Computed values

When Al on N's site (2.1 Å into the amorphous Al2O3 from the electrode's outer plane; nearest its centre are Al at 0.0 Å, O at 1.9 Å and O at 1.9 Å) in a stack of TiN(001)/a-Al<sub>2</sub>O<sub>3</sub>/TiN(001) MIM structure with 5.2 added oxygen atoms per nm² is calculated with PBEsol on r2SCAN geometries (remark: atoms' shifts narrowly missed their lab check; one small model of the interface; the stack has a lower, rebuilt form; includes a wider rearrangement of the stack; atoms move off their sites), the defect-induced initial-state Ti 2p binding-energy shift for one atom 3.2 Å from the defect center (lower-valued of 2 site types at that distance) is -0.28 eV, the initial-state contribution to the defect-induced Ti 2p binding-energy shift ΔE<sub>B</sub>, averaged over 2 atoms 3.2 Å from the defect center (algebraically higher of 2 distinct shifts at that distance) is -0.01 eV and the defect-induced initial-state ΔE<sub>B</sub>(Al 2p) for one atom at a distance of 3.2 Å from the defect center is 0.54 eV.